crystal	symmetry	system	functional	remark	result
monoclinic Fe3Pd8	No. 12	-	r²SCAN	-	mean atomic volume 14.3 Å³/atom
hexagonal InAlS3	No. 169	beryllium at the aluminum position	the study of a defect (r2SCAN, along one configuration coordinate)	-	room-temperature spectral width of the acceptor emission 0.46 eV; total Huang-Rhys (HR) factor of the defect centre 19.1
AcI3	P-6	(11-20) surface	r2SCAN+rVV10	-	surface energy σ 0.12 J/m²
trigonal Dy3CdO2(BH4)2Br4F	No. 143	-	HSE	4f levels left out	computed direct band gap 4.61 eV
triclinic Al8V7O25(BO3)	No. 1	-	HSE	-	ΔHf -2.75 eV per atom
monoclinic La4Ni3IrAl4(10-1) surface	No. 6	-	r²SCAN	on the second side of (10−1), C next to La and Ni, H to Ni	r²SCAN barrier height Eb for dissociative chemisorption of gaseous CH4 0.57 eV; r2SCAN CH4* dissociation barrier 0.73 eV; CH4 dissociation TS energy (r2SCAN) 0.57 eV
orthorhombic MoO3(110) surface	No. 19	on: anion	r²SCAN	-	adsorption energy of atomic hydrogen on a surface anion -0.57 eV
rhombohedral Tl3PbAl7S13	No. 161	-	r²SCAN	-	computed direct band gap 3.32 eV
monoclinic Li7Ta11N16(001) surface	No. 10	slab: large	r²SCAN	-	hydrogen adsorption energy calculated with the r²SCAN functional 0.14 eV
tetragonal Na2LiBiO4	No. 136	-	r2SCAN+rVV10	-	ρ 5.84 g/cm3; energy relative to competing phases 38 meV/atom; cohesive energy per atom 3.81 eV per atom
Sr2PbBi2Si3O12	P-1	-	r²SCAN	-	optical dielectric constant 3.69; minimum optical phonon frequency at q = 0 36 cm^-1; maximum phonon frequency ω_max at Γ (with NAC) 1018 cm^-1
monoclinic W4IrB4	No. 12	-	r²SCAN	-	mean atomic volume 10.9 Å³/atom
monoclinic SrCa7PbCu7F32	No. 3	-	r2SCAN+U	the magnetic order is undecided	largest local moment 0.80 Bohr magnetons; saturation magnetic polarisation Js 0.02 T; lowest energy among non-FM spin configurations, referenced to FM 0.0 meV per magnetic atom
orthorhombic Al2SnS4	No. 66	-	r2SCAN+rVV10	-	mean atomic volume 22.3 Å³/atom
hexagonal Sc6RuTe2	No. 189	-	r2SCAN+rVV10	-	equilibrium crystal shape (ECS) elongation 1.51; Wulff shape flatness 1; Wulff area fraction of the main facet family 61 %; ⟨γ⟩_Wulff 1.08 J/m²; ΔEf (5 nm particle) -0.612 eV per atom; sphericity (Wulff construction) 0.92
monoclinic PdCuAu3	No. 12	-	r²SCAN	-	ΔHf -0.07 eV per atom
orthorhombic Zn25Be2S26(010) surface	No. 44	-	r²SCAN	-	surface energy σ 0.51 J/m²
Rb4Nb4Mo3O14	P-6	interstitial H	the study of a defect (r2SCAN, against HSE06's band edges)	-	mid-gap defect formation energy in the most favourable chemical-potential limit 2.20 eV
trigonal SrMnTeO6(0001) surface	No. 149	on: anion	r²SCAN	-	adsorption energy of atomic hydrogen on a surface anion -0.55 eV
Ta3NbC	C2/m	-	r²SCAN	-	mean atomic volume 15.6 Å³/atom
monoclinic HfS3(001) surface	No. 11	-	r2SCAN+rVV10	-	surface energy σ 0.17 J/m²
triclinic RbCu3Ni4(P2O6F)(P2O7)3	No. 1	-	r2SCAN+U	-	computed VBM–CBM gap 1.91 eV
triclinic Sb(N3)3	No. 2	-	r2SCAN+rVV10	-	magnetic moment per atom 0.00 μB per atom
monoclinic Ir2OsAs2S4	No. 14	spin-restricted	r²SCAN	-	mean atomic volume 16.4 Å³/atom
tetragonal CsIr2As2	No. 139	-	r2SCAN+rVV10	-	magnetic moment per atom 0.00 μB per atom
monoclinic Ni13Fe2O16(241) surface	No. 12	-	r²SCAN	-	ionization potential 4.66 eV
monoclinic NaAgSi2O3Se2	No. 3	-	r²SCAN	-	computed direct band gap 2.26 eV
rhombohedral Tl3PbAl7O13	No. 161	-	r²SCAN	-	ΔHf -2.58 eV per atom
orthorhombic CsLiHfTe3	No. 63	-	r2SCAN+rVV10	-	bulk modulus 27 GPa
triclinic GdIn6GaSe20	No. 1	-	r2SCAN+rVV10	-	mean atomic volume 28.3 Å³/atom
orthorhombic W8Mo2N11	No. 65	-	r²SCAN	-	ρ 12.49 g/cm3; cohesive energy per atom 6.48 eV per atom; electronic density of states at the Fermi level N(EF) 0.253 per eV per atom
rhombohedral ordered RuTe0.25Se1.75	No. 146	-	HSE	-	computed direct band gap 1.26 eV; bandgap calculated with spin–orbit coupling (SOC) 1.02 eV